orthorhombic LaPd4Zn (No. 65), -4.5% biaxial strain in the (100) plane by DFT-r2SCAN -> volume per atom 17.4 Å3/atom